Calculated properties

According to DFT-PBEsol, Zr5Te6 [P-3m1] has a K0 of 80 GPa.
At the DFT (r2SCAN) level, monoclinic Ni2CrSe4 [C2/m] shows a K0 of 73 GPa.
According to r²SCANh, of the electrons alone, at long wavelengths, monoclinic Sr2Ti6O11N2 [C2/m] has a birefringence Δn of 0.322 and a refractive index n of 2.286.
At the DFT (r2SCAN) level, NbMnPd6 [P4/mmm] shows an E_f of -0.40 eV atom⁻¹.
At the DFT (r2SCAN) level, the (211) surface of W3Ni2N [P4132] (no spin) shows a surface energy γ of 3.13 J m⁻².
According to DFT (r2SCAN), ScP3O9 [Cc] has a net magnetization of 0.00 μB/atom.
According to hybrid DFT (HSE06), ZrSiO4 [I41/amd] (temperature: 300) has a c-axis lattice thermal conductivity at room temperature from the Boltzmann transport equation with HSE06 of 23.66 W/m-K. Experimentally, it has a thermal conductivity of 4.05 W/(m K) (zircon, single crystal, along c, 311 K, natural mineral, high vacuum apparatus).
According to Boltzmann equation in PET-MAD, on a structure that the potential relaxed and DFT didn't, orthorhombic BaCu2Te2 [Pnma] (temperature: 300) has a κC/(κP + κC) at room temperature (phonon BTE, ML potential) of 26.69 %, a 4ph share of the total scattering rate of heat-carrying phonons at room temperature (phonon BTE with an ML potential) of 15.6 %, a phonon mean free path at 50% cumulative lattice thermal conductivity at room temperature (BTE, machine-learning potential) of 9.2 nm, a BTE-calculated a-axis lattice thermal conductivity κL at room temperature using a machine learning potential (MLP) of 0.63 W/m-K, a bb component of the lattice thermal conductivity tensor at room temperature (BTE with MLIP force constants) of 0.82 W/m-K and a κph ∥ c (300 K, BTE, ML potential) of 0.53 W/m-K. In the lab, it shows a thermal conductivity of 0.9 W/(m K) (298 K) and a thermal conductivity of 0.9 W/(m K) (α-BaCu2S2 type, 298 K, without added Cu).
At the DFT (r2SCAN) level, rhombohedral YZnPO [R-3m] shows a density ρ of 5.09 g/cm3, an energy relative to competing phases of -39 meV per atom and an atomisation energy per atom of 5.04 eV atom⁻¹.
According to r²SCANh, orthorhombic SrCu2GeSe4 [Ama2] has a computed lowest direct bandgap of 1.76 eV, a density ρ of 5.25 g/cm3 and an energy relative to competing phases of -6 meV per atom. In experiments on it, the density is 5.279 g/cm³ (orthorhombic, single crystal, from X-ray cell).
According to DFT (r2SCAN), the (001) surface of LaSbO4 [P21/c] has a surface energy γ of 1.19 J m⁻².
According to DFT (r2SCAN), tetragonal Ta4CoAs [I422] has a resistivity ρ at 300 K of 88.7 μΩ·cm.
According to hybrid DFT (HSE06), rhombohedral CuGeAsS [R3m] has a BTE-calculated a-axis lattice thermal conductivity κL at room temperature at the HSE06 level of 12.99 W/m-K, a lattice thermal conductivity along the b axis at room temperature from the Boltzmann transport equation with HSE06 of 12.99 W/m-K, a c-axis lattice thermal conductivity at room temperature from the Boltzmann transport equation with HSE06 of 9.37 W/m-K, a thermal-conductivity-weighted median phonon mean free path at room temperature from HSE06 BTE calculations of 154.9 nm, a directionally averaged lattice thermal conductivity κL of the isotopically pure crystal at room temperature from the HSE06 phonon BTE of 11.97 W/m-K and a relative weight of four-phonon processes in the scattering of heat-conducting phonons at room temperature with the HSE06 hybrid functional of 15.1 %.
According to r²SCAN+U, at 300 K with vibrations, double perovskite Nd2NiMnO6 has a finite-temperature volume V at room temperature (r²SCAN+U, vibrations included) of 11.56 Å³ per atom.
According to DFT (r2SCAN), hexagonal YZnGe [P63/mmc] has an electrical resistivity of a square nanowire 8 nm wide at room temperature (r2SCAN, with any SOC correction) of 55.1 μΩ·cm, an electron transport relaxation time τtr at room temperature (Drude model, r2SCAN, incl. any SOC correction) of 21.7 fs, a phonon-limited resistivity at 77 K from the Ziman formula (r2SCAN, including any spin-orbit correction) of 5.08 μΩ·cm, a r2SCAN plasma frequency of 2.70 eV, a phonon-limited TCR at room temperature (r2SCAN, including any SOC correction) of 0.358 % per K and a resistivity anisotropy ρ_max/ρ_min (r2SCAN, with any spin-orbit correction) of 2.37.
According to DFT (r2SCAN), orthorhombic CaAg2Al [Pnma] has a modulus of elasticity in shear of 26 GPa and an E-modulus of 69 GPa.
At the phonons at Γ and the response to a field (r²SCAN+rVV10) level, tetragonal Tl2HgSnTe4 [I-42m] shows an εs (AMSET input) of 31.6 and an effective polar phonon energy of 9 meV.
At the HSEsol level, hexagonal In2AlN3 [P63mc] shows a volume per atom of 13.5 Å³ per atom.
At the DFT (r2SCAN) level, orthorhombic La2Rh3Ga5 [Ibam] shows a net magnetization of 0.00 μB/atom.
According to PBE0, tetragonal ordered Sr0.8Ca0.2O [I4/m] has a total (electronic + ionic) dielectric constant of 19.4.
According to an optimally tuned hybrid (PBE-based, with a spin-orbit correction), InAl3P4 [P-43m] has a computed difference between the minimum direct gap and the fundamental gap with the optimally tuned hybrid functional of 0.00 eV.
At the r²SCAN+rVV10 level, a (101)-oriented chalcopyrite cadmium germanium arsenide surface shows a surface energy γ of 0.81 J m⁻².
According to DFT (r2SCAN), a (100)-oriented orthorhombic perovskite calcium ruthenium trioxide surface has a surface energy γ of 1.43 J m⁻².
At the DFT (r2SCAN) level, AlTiN2 [R-3m] shows a K0 of 281 GPa.
At the DFT (r2SCAN) level, the (111) surface of Ca2AlNbO6 [P21/c] shows a surface energy γ of 1.51 J m⁻².
At the DFT (r2SCAN) level, orthorhombic CaPdGa [Pnma] shows a density ρ of 5.95 g/cm3, an energy relative to competing phases of -5 meV per atom, an atomisation energy per atom of 3.79 eV atom⁻¹ and a DOS at the Fermi level of 0.50 per eV per atom.
At the DFT (r2SCAN) level, a (11-24)-oriented NiAs-type aluminium phosphide surface [P63/mmc] shows a surface energy γ of 0.73 J m⁻².
According to r²SCAN+rVV10, Sc4GeTe3 [Cmmm] has a volume per atom of 24.2 Å³ per atom.
According to DFT (r2SCAN), rhombohedral Sc3Hf5N8 [R-3m] has a volume per atom of 11.5 Å³ per atom.
At the DFT (r2SCAN) level, Gd2HfO5 [Cmcm] shows an E_f of -3.73 eV atom⁻¹.
According to DFT (r2SCAN), orthorhombic Ta2Au [Fmmm] has a net magnetization of 0.00 μB/atom.
According to r²SCAN+DMFT at 600 K with a fixed double counting, paramagnetic, with an assumed rate for phonons, ZrMn6Sn6 [P6/mmm] has a DMFT-calculated specific electrical resistance at 600 K of 214 μΩ·cm and a paramagnetic-state thermoelectric power at 600 K from dynamical mean-field theory of -1 uV/K.